{"formula": "reaction Rh(C2H4)2(Cp)* + H* → Rh(C2H4)2* + CpH* on Rh(111) precovered with 12.7 H per nm²", "case": "1.57 nm² cell", "xc": "RPBE//rev-vdW-DF2", "remark": "the barrier may be too high, as the path starts above the reactants' lowest state; only an estimate, as no saddle converged; the clean surface's cell may differ in width; the clean surface's value is doubtful", "ΔETS relative to the clean surface (gas-phase reference for both) [eV]": 1.79}
{"formula": "the reaction CH3CH2OH* → CH3CH2O* + H* on Ru(0001) precovered with 1.3 hfac per nm²", "case": "1.59 nm² cell, hfac: hexafluoroacetylacetonate", "xc": "rev-vdW-DF2", "remark": "this method missed its lab check on clean surfaces' barriers; the barrier may be too high, as the path starts above the reactants' lowest state; the clean surface's cell may differ in width", "ΔETS relative to the clean surface (gas-phase reference for both) [eV]": -0.02}
{"formula": "*CH3CH2I → *CH3CHI + *H on CH2CHCH2*-precovered Mo(110), 2.7 CH2CHCH2* nm⁻²", "case": "1.12 nm² cell", "xc": "optB88-vdW//rev-vdW-DF2", "remark": "the same calculation in rev-vdW-DF2 missed its lab check on clean surfaces' barriers; the barrier may be too high, as the path starts above the reactants' lowest state; the clean surface's value is doubtful; a reactant or product has no intact minimum; further bonds break past the saddle", "ΔETS relative to the clean surface (gas-phase reference for both) [eV]": 0.75}